We ran rev-vdW-DF2//r²SCAN+rVV10 on the reaction H2S(g) → S(surface) + H2(g) on initially bare 4H-SiC(11-20), after adsorbing 7.5 S per nm² (1.07 nm² cell) (remark: r2SCAN+rVV10 missed its lab check on metals) and found that its avg. reaction energy, zero to current coverage is -1.48 eV.
When the reaction 1/2 O2(g) → O(surface) on bare Ag(100) following oxygen adsorption, 3.0 × 10¹⁴ cm⁻² O added (1.33 nm² supercell) is calculated with RPBE//r²SCAN+rVV10 (remark: r2SCAN+rVV10 missed its lab check), the avg. reaction energy, zero to current coverage is -0.35 eV and the average reaction energy from 0.8 per nm² to this coverage is -0.37 eV.
We ran RPA@PBEsol//r²SCAN+rVV10 on the reaction 1/2 Br2(g) → Br(surface) on InP(110) slab, initially bare, with Br surface coverage of 10.9 atoms per square nanometre (1.47 nm² supercell) (remark: r2SCAN+rVV10 missed its lab check on metals; a rebuilt layer, which a real surface needn't reach) and found that its avg. reaction energy, zero to current coverage is -1.26 eV.
We ran rev-vdW-DF2//r²SCAN+rVV10 on the reaction HCl(g) → HCl(surface, split or whole) on SrO-terminated (001) surface of tetragonal SrTiO$_{3}$, bare before adsorbing 0.8 HCl per nm² (1.21 nm² supercell) (remark: not checked against measurements) and found that its avg. reaction energy, zero to current coverage is -2.48 eV.
When the reaction H(surface) + HBr(g) → Br(surface) + H2(g) on diamond(100)-(2×1), with one H on each dimer atom, after replacing 15.8 H per nm² by Br (1.01 nm² supercell) is calculated with RPBE//r²SCAN+rVV10 (remark: r2SCAN+rVV10 missed its lab check on metals; a rebuilt layer, which a real surface needn't reach), the avg. reaction energy, zero to current coverage is 2.39 eV and the average reaction energy from 11.9 per nm² to this coverage is 3.87 eV.
We ran RPBE//r²SCAN+rVV10 on the reaction 1/2 I2(g) → I(surface) on bare W(110) following iodine adsorption, 3.5 × 10¹⁴ cm⁻² I added (0.85 nm² supercell) (remark: r2SCAN+rVV10 missed its lab check) and found that its avg. reaction energy, zero to current coverage is -1.93 eV and its average reaction energy from 1.2 per nm² to this coverage is -1.91 eV.
When the reaction HCl(g) → HCl(surface, split or whole) on originally adsorbate-free Ge(100) with buckled dimer rows in p(2×2) order, with 6.3 HCl nm⁻² added by adsorption (1.28 nm² supercell) is calculated with RPBE//r²SCAN+rVV10 (remark: r2SCAN+rVV10 missed its lab check on metals; a rebuilt layer, which a real surface needn't reach), the avg. reaction energy, zero to current coverage is -0.66 eV and the average reaction energy from 4.7 per nm² to this coverage is -0.23 eV.
We ran r²SCAN+rVV10 on the reaction 1/2 F2(g) → F(surface) on bare Au(100) following fluorine adsorption, 0.7 × 10¹⁴ cm⁻² F added (1.34 nm² supercell) (remark: this method missed its lab check) and found that its avg. reaction energy, zero to current coverage is -2.26 eV.
We ran RPBE//r²SCAN+rVV10 on the reaction F(g) → F(surface) on GaAs(110) slab, initially bare, with F surface coverage of 5.9 atoms per square nanometre (1.35 nm² supercell) (remark: r2SCAN+rVV10 missed its lab check on metals; a rebuilt layer, which a real surface needn't reach) and found that its avg. reaction energy, zero to current coverage is -4.19 eV.
When the reaction Cl(g) → Cl(surface) on GaN(10$\bar{1}$0) slab, initially bare, with Cl surface coverage of 6.1 atoms per square nanometre (0.99 nm² supercell) is calculated with rev-vdW-DF2//r²SCAN+rVV10 (remark: not checked against measurements; a rebuilt layer, which a real surface needn't reach), the avg. reaction energy, zero to current coverage is -2.90 eV.
We ran rev-vdW-DF2//r²SCAN+rVV10 on the reaction I(g) → I(surface) on initially bare Rh(100), after adsorbing 7.0 I per nm² (1.15 nm² cell) (remark: r2SCAN+rVV10 missed its lab check; r2SCAN+rVV10's magnetism here may be an artefact) and found that its avg. reaction energy, zero to current coverage is -3.20 eV.
We ran RPBE//r²SCAN+rVV10 on the reaction H2S(g) → S(surface) + H2(g) on bare Ru(10$\bar{1}$0) following sulfur adsorption, 6.5 × 10¹⁴ cm⁻² S added (0.92 nm² supercell) (remark: r2SCAN+rVV10 missed its lab check; r2SCAN+rVV10's magnetism here may be an artefact) and found that its avg. reaction energy, zero to current coverage is -2.03 eV.